Computed values

## TiAgCuAl (P4mm), neutral Al vacancy, 32-atom cell
r2SCAN results
average displacement of first-nearest-neighbor atoms away from the defect site: -0.069 Å
displacement d_max of the most displaced host atom: 0.195 Å

## CoNiCu3Al5 (P4mm), neutral Cu vacancy (site 1 of 3), 40-atom cell
r2SCAN results
average displacement of first-nearest-neighbor atoms away from the defect site: -0.043 Å
displacement d_max of the most displaced host atom: 0.104 Å

## Hf2 S10 Ta1 Zr2 (P-3m1, No. 164), neutral sulfur monovacancy (site 5 of 5), supercell size: 45 atoms
r2SCAN+D3(BJ) results
average displacement of first-nearest-neighbor atoms away from the defect site: 0.303 Å
displacement d_max of the most displaced host atom: 0.321 Å

## In1 Sn4 Sr1 (Immm, No. 71), neutral strontium monovacancy, supercell size: 24 atoms
r2SCAN results
average displacement of first-nearest-neighbor atoms away from the defect site: -0.051 Å
displacement d_max of the most displaced host atom: 0.146 Å

## Pb4 Se3 Te1 (I4/mmm, No. 139), neutral selenium monovacancy (site 2 of 2), supercell size: 32 atoms
r2SCAN results
average displacement of first-nearest-neighbor atoms away from the defect site: -0.040 Å
displacement d_max of the most displaced host atom: 0.120 Å

## Mo1 Nb1 O4 (I-4m2, No. 119), neutral oxygen monovacancy (next to 2 Mo and 1 Nb), supercell size: 30 atoms
r2SCAN results
average displacement of first-nearest-neighbor atoms away from the defect site: -0.010 Å
displacement d_max of the most displaced host atom: 0.173 Å

## double perovskite Ba2ZnUO6, neutral antisite zinc on the barium sublattice, supercell size: 30 atoms
r2SCAN results
average displacement of first-nearest-neighbor atoms away from the defect site: -0.002 Å
displacement d_max of the most displaced host atom: 0.864 Å

## Cd1 Pb2 Se2 Te1 (P-3m1, No. 164), neutral cadmium monovacancy, supercell size: 24 atoms
r2SCAN results
average displacement of first-nearest-neighbor atoms away from the defect site: 0.178 Å
displacement d_max of the most displaced host atom: 0.180 Å